Computed values

Crystal & Case & Method & Remark & E$_{rem}$, lowest value among the sites found, any ligands sourced from the surface [eV] \\
\hline
surface obtained from bare a-HfO$_{2}$ by exchanging 5.0 O per nm² for 2 Cl apiece & removal of one surface atom as HfCl4(g), lateral cell area of 1.20 nm² & HSE06//r²SCAN+rVV10 & not checked against measurements; a rebuilt layer, which a real surface needn't reach; an upper bound; one patch of a glass that a learned potential made & 0.84 \\
O/W(110) with 14.2 O atoms nm⁻² adsorbed on the originally clean surface & removal of one surface atom as W(g), lateral cell area of 0.85 nm² & RPBE//r²SCAN+rVV10 & not checked against measurements; an upper bound & 9.96 \\
Si(111) with a full top-site H termination (one H per top Si atom) after adsorbing 0.9 HCl per nm² & removal of one surface atom as SiCl(g), lateral cell area of 1.15 nm² & RPBE//r²SCAN+rVV10 & not checked against measurements; a rebuilt layer, which a real surface needn't reach; an upper bound & 5.18 \\
initially clean (100) surface of TiN after 2.8 N per nm² have each been replaced by 3 F & removal of one surface atom as Ti(g), lateral cell area of 0.71 nm² & RPBE//r²SCAN+rVV10 & not checked against measurements; a rebuilt layer, which a real surface needn't reach; an upper bound & 6.30 \\
fluorinated wurtzite ZnO(0001) (5.6 bridging F/nm²) after adsorption of 5.5 HF/nm² & removal of one surface atom as ZnF2(g), lateral cell area of 1.08 nm² & HSE06//r²SCAN+rVV10 & not checked against measurements; a rebuilt layer, which a real surface needn't reach; an upper bound; the polar slab has an unscreened field & 3.85 \\
F/Cu(111) with 1.5 F atoms nm⁻² adsorbed on the originally clean surface & removal of one surface atom as CuF(g), lateral cell area of 0.66 nm² & r²SCAN+rVV10 & not checked against measurements; an upper bound & 4.78 \\
Si$_{0.5}$Ge$_{0.5}$(100)-2×1 with one H per dimer atom, post-replacement of 4.9 H/nm² with Cl & removal of one surface atom as SiCl(g), lateral cell area of 1.23 nm² & HSE06//r²SCAN+rVV10 & not checked against measurements; an upper bound; one random arrangement of the alloy & 5.34 \\
initially bare Ru(0001), after adsorbing 11.9 N per nm² & removal of one surface atom as Ru(g), 0.76 nm² cell & rev-vdW-DF2//r²SCAN+rVV10 & not checked against measurements; a rebuilt layer, which a real surface needn't reach; an upper bound & 8.51 \\
diamond (100) surface, initially bare with (2×1) symmetric dimers, with 2.0 × 10¹⁴ F atoms/cm² adsorbed & removal of one surface atom as CF(g), lateral cell area of 1.01 nm² & HSE06//r²SCAN+rVV10 & not checked against measurements; an upper bound; r2SCAN+rVV10's magnetism here may be an artefact & 8.59 \\
initially bare Mo(100), after adsorbing 5.1 F per nm² & removal of one surface atom as MoF4(g), 0.79 nm² cell & RPBE//r²SCAN+rVV10 & not checked against measurements; an upper bound; r2SCAN+rVV10's magnetism here may be an artefact & 5.53 \\
a-SiO$_{2}$ (free OH termination) + 2.8 HCl(ads)/nm² in a rearranged geometry & removal of one surface atom as H2O(g), lateral cell area of 1.45 nm² & rev-vdW-DF2//r²SCAN+rVV10 & not checked against measurements; a rebuilt layer, which a real surface needn't reach; an upper bound; one patch of a glass that a learned potential made & 0.68 \\
reconstruction of the fluorinated rutile TiO$_{2}$ (110) facet with terminally bound and bridging F atoms, after HF adsorption (3.5 molecules nm⁻²) & removal of one surface atom as H2O(g), lateral cell area of 1.15 nm² & HSE06//r²SCAN+rVV10 & not checked against measurements; a rebuilt layer, which a real surface needn't reach; an upper bound; sensitive to the slab's thickness & 1.05 \\
rearranged OH-terminated amorphous InGaZnO$_{4}$ with 6.9 OH/nm² replaced by Cl & removal of one surface atom as ZnCl2(g), lateral cell area of 1.16 nm² & r²SCAN+rVV10 & not checked against measurements; a rebuilt layer, which a real surface needn't reach; an upper bound; one patch of a glass that a learned potential made & 3.52 \\
InP (110) surface, bare before adsorption, with 16.3 × 10¹⁴ F atoms/cm² adsorbed & removal of one surface atom as InF3(g), lateral cell area of 1.47 nm² & rev-vdW-DF2//r²SCAN+rVV10 & not checked against measurements; a rebuilt layer, which a real surface needn't reach; an upper bound & 3.05 \\
Br/Au(100) with 17.8 Br atoms nm⁻² adsorbed on the originally clean surface & removal of one surface atom as AuBr(g), lateral cell area of 1.34 nm² & r²SCAN+rVV10 & not checked against measurements; a rebuilt layer, which a real surface needn't reach; an upper bound & 2.07 \\
a-Si$_{3}$N$_{4}$ with mixed NH$_{2}$/NH termination (restructured, HF uptake of 3.4 molecules nm⁻²) & removal of one surface atom as NH3(g), lateral cell area of 1.16 nm² & HSE06//r²SCAN+rVV10 & not checked against measurements; a rebuilt layer, which a real surface needn't reach; an upper bound; one patch of a glass that a learned potential made & 1.14 \\